First-principles data

Formula & Case & Method & Remark & Result \\
\hline
Cu on Si's site near the interface of pseudomorphic Si0.75Ge0.25 on Si(001) & 2.0 Å into the Si from interface 1, at a site bonded to 4 Si & HSE06 & one site in one model; one charge is only metastable & vertical trap level above E$_V$ of Si$_{0.75}$Ge$_{0.25}$, charge state +1 → 0 0.00 eV; ionic relaxation energy in charge state 0 after a vertical transition from charge state +1 0.09 eV; vertical trap level above E$_V$ of Si$_{0.75}$Ge$_{0.25}$, charge state 0 → +1 -0.17 eV; ionic relaxation energy in charge state +1 after a vertical transition from charge state 0 0.07 eV; ΔQ = (Σ m$_i$ ΔR_i²)^½ between charge states +1 and 0 1.9 amu^½ Å \\
V_Si near the interface of SiO$_2$ on strain-relaxed Si$_{0.75}$Ge$_{0.25}$(001) & 3.8 Å into the Si0.75Ge0.25 from interface 1, at a site bonded to 1 Ge + 3 Si & HSE06 & one site in one model; one charge is only metastable; includes a wider rearrangement of the stack; the carrier is trapped on other atoms nearby; its rebonding leaves an atom further out short of a bond; the defect moves or rebonds away from this site; not converged with the cell's size; this method missed its lab check; includes rebonding & vertical trap level above E$_V$ of Si$_{0.75}$Ge$_{0.25}$, charge state -2 → -1 0.90 eV; ionic relaxation energy in charge state -1 after a vertical transition from charge state -2 0.17 eV; ΔQ = (Σ m$_i$ ΔR_i²)^½ between charge states -1 and -2 30.9 amu^½ Å \\